Simulation summary

When a film with its surfaces parallel to the (110) planes of TaNbCrRu (approximately 11 Å thick, with Mn on the outermost Cr sites) is calculated with GGA-PBEsol, the mean NN distance is 2.578 Å, the out-of-plane distance between the outermost atoms is 8.793 Å and the nearest-neighbor distance between a substituted site and the rest of the film is 2.447 Å.
When TiAuAl [F-43m] is calculated with EAM (force field) (remark: without LO-TO splitting), the highest Γ-point phonon frequency is 191 cm^-1.
We ran r²SCAN on Ru5AuGa6 [Immm] and found that its a-axis length is 4.267 Å, its b-axis lattice constant is 6.085 Å and its unit-cell edge length c is 12.78 Å.
We ran r²SCAN on Ni2In3 [P-3m1] and found that its a-axis length is 4.377 Å and its unit-cell edge length c is 5.303 Å. When it is measured, a = 4.39, c = 5.3 Å (δ', D5_13).
We ran MGGAC on VMo2CrN4 [P-6m2] and found that its D(E) averaged from about 0.4 eV below to about 0.4 eV above E_F is 0.491 states/eV per atom.
We ran HSE on Eu4NiPtCu2Al8 [Cm] and found that its magnetization M is 1.84 μ_B/atom.
We ran GGA-PBEsol on a Pd_Au center (next to 8 Au and 4 Cu) in Au4Cu [I4/mmm] (substitution level 1/20) and found that its ΔE_sub is -0.36 eV.
We ran r²SCAN on Y3AlO [R-3m] and found that its atomic volume is 21.0 Å³/atom.
When Zn4AuP7 [P1] (large pair separation) is calculated with AM05, the calculated HOMO-LUMO energy gap ΔE_HL is 0.033 eV.
When the (100) surface of Ti6IrCo [I4/mmm] (6.4 Å film) is calculated with GGA-PBEsol, the magnetization M is 0.00 μ_B/atom.
We ran GGA-PBEsol on a neutral Co-on-Ga antisite in Mn2Co3Ga [P-3m1] (36-atom cell) and found that its average nearest-neighbor outward relaxation at the defect site is -0.057 Å and its largest host-atom relaxation distance is 0.065 Å.
When Sn substituting for Sb (4-fold site) in La2IrNi4Sb3 [P-4m2] (8.33% Sn) is calculated with r2SCAN+rVV10, the D(E) averaged from about 0.4 eV below to about 0.4 eV above E_F is 0.841 states/eV per atom.
When BaBiBO4(110) [C2/m] (d_slab = 9.5 Å) is calculated with TM, the IP is 5.22 eV.
When an O_N center in W2N [P63/mmc] (substitution level 1/8) is calculated with GGA-PBEsol, the D(E) averaged from about 0.4 eV below to about 0.4 eV above E_F is 0.571 states/eV per atom.
We ran GGA-PBEsol on LiCuGa2Se4 [I-42m] and found that its electron effective mass m* is 0.10 m_0.
When Sc2PdAg [Fm-3m] is calculated with vdW-DF3-opt2, the D(E) averaged from about 0.2 eV below to about 0.2 eV above E_F is 0.787 states/eV per atom and the average Fermi velocity is 4.807 10⁵ m/s.
We ran r²SCAN on a P_C center in Zr3AlC2 MAX phase [P63/mmc] (substitution level 1/12) and found that its ΔE_sub is 0.15 eV.
When a S_P center in BaSrAg2P2 [P-3m1] (substitution level 1/8) is calculated with r²SCAN, the ΔE_sub is -0.38 eV.
When a N_i^{0} center in ordered Ag3In0.25Al0.75 [P4/mmm] (32-atom supercell, referenced to the pure elements) is calculated with GGA-PBEsol, the E_form is 1.17 eV.
We ran HSE on a Br_Se center in KCuSe [P63/mmc] (substitution level 1/8) (remark: doubtful: it includes the strain energy of another functional's geometry) and found that its ΔE_sub is 1.56 eV.
When MnReIr8 [P4/m] is calculated with MACE-MPA-0 (machine-learned potential), the arithmetic mean of the Voigt and Reuss shear moduli is 205.2 GPa, the VRH-averaged elastic modulus E is 512.7 GPa, the max. Γ phonon freq. (computed cell) is 203.8 cm^-1, the MnIr4–ReIr4 mixing energy (I4/m endmembers as reference) is 11.93 meV/atom, the Poisson's ratio (Hill) is 0.249 and the polycrystalline longitudinal elastic wave velocity v_l is 5.460 km/s.
We ran GGA-PBEsol on Mn4AuC2As [P-6m2] and found that its bulk elastic modulus is 204 GPa.
When SnSeTe [C2/m] is calculated with optB86b-vdW (remark: doubtful: it includes the strain energy of another functional's geometry), the ΔH_f is -0.22 eV atom⁻¹.
When CrCo5(010) [Cm] (d_slab = 3.7 Å) is calculated with MEAM (force field), the surface energy γ is 2.06 J m-2.
When Au substituting for Pt in Pt [I4/mmm] (1 in 32) is calculated with PET-MAD-S 1.6 (machine-learned potential), the ΔE_sub is 0.25 eV.
We ran GGA-PBEsol on Fe2Ni5(100) [C2/c] (d_slab = 10.9 Å) and found that its work function Φ is 4.45 eV.
When ScAlN2 [Pmc21] is calculated with GGA-PBEsol, the a-axis length is 3.408 Å, the b-axis lattice constant is 6.120 Å and the unit-cell edge length c is 4.455 Å.
When SrPtGa3 [I4mm] is calculated with MS0, the D(E) averaged from about 0.2 eV below to about 0.2 eV above E_F is 0.414 states/eV per atom.
When MgYPdAu(110) [F-43m] (d_slab = 11.9 Å) is calculated with WC, the D(E) averaged from about 0.2 eV below to about 0.2 eV above E_F is 0.622 states/eV per atom.
When a Bi_i^{0} center in ikunolite (Bi4S3) [R-3m] (simulation box of 28 atoms) is calculated with r2SCAN+D3(BJ), the largest host-atom relaxation distance is 3.420 Å.
When a V_Y^{0} center in Y3NiIn5 [P31m] (27-atom supercell, referenced to the pure elements) is calculated with r²SCAN, the E_form is 3.07 eV.
When Mg2Sc2Ir4B(101) [I4/mmm] (d_slab = 14.0 Å) is calculated with optB88-vdW, the D(E) averaged from about 0.2 eV below to about 0.2 eV above E_F is 0.281 states/eV per atom.